Simulation summary

Task: estimate the HSE06 ΔSCF on r²SCAN geometries result for the Ti_Ga defect in monoclinic InGaZnO4 (P2/m) (Ga and Zn ordered in rows, charge +1, atom: O with 1 Ti at 1.81 Å and 2 Zn at 2.00 Å, 1.8 Å from the defect) (remark: such values missed their lab check).
Answer: O 1s binding energy shift with respect to the corresponding site in the pristine bulk 0.48 eV and ΔEB(O 1s) relative to the perfect-crystal O site average 0.55 eV